Computed values

hybrid DFT (HSE06) run on RbGeSbBr6 (P312), +1% uniaxial strain along [0001] finished: calculated lowest direct band-gap energy E_dir = 3.475 eV
HISS run on β-As2Te3, ε_biax = +0.8% in the (0001) plane finished: calculated lowest direct band-gap energy E_dir = 0.549 eV; vs observed: unstrained As2Te3 (monoclinic, C2/m): band gap = 1.0 eV (0 K)
hybrid DFT (HSE06) run on KLiSe (P4/nmm, tetragonal) finished: calculated lowest direct band-gap energy E_dir = 3.699 eV
hybrid DFT (HSE06) run on ordered ZrGe0.5Si0.5O4 (C2/m, monoclinic) finished: calculated lowest direct band-gap energy E_dir = 2.977 eV
hybrid DFT (HSE06) run on GeC (R-3m, rhombohedral) finished: calculated lowest direct band-gap energy E_dir = 2.694 eV
TPSSh run on BaNbNO2 (P4mm), on the lattice of SrNbNO2 finished: calculated lowest direct band-gap energy E_dir = 2.944 eV
DFT (r2SCAN) run on CaSb2S3O (Cm, monoclinic), in the unit cell of CaIn2S3O finished: calculated lowest direct band-gap energy E_dir = 1.131 eV
DD-r2SCANH run on MgCdZn4S6 (P3m1, trigonal) finished: calculated lowest direct band-gap energy E_dir = 3.507 eV
B3LYP run on AuNO2F6 (P2/m, monoclinic), P = 1 GPa finished: calculated lowest direct band-gap energy E_dir = 4.358 eV
hybrid DFT (HSE06) run on CdCN2 (R-3m) finished: calculated lowest direct band-gap energy E_dir = 3.696 eV
DFT (LDA) run on Rb4I3BrF4 (Amm2, orthorhombic), +1% uniaxial strain parallel to [001] finished: calculated lowest direct band-gap energy E_dir = 1.492 eV
DD-RSH-CAM run on Ga2AlAs3 (I-4m2), -1% biaxial strain in the (001) plane (remark: doubtful: the k-mesh, or the interpolation on it, may be too coarse) finished: calculated lowest direct band-gap energy E_dir = 1.845 eV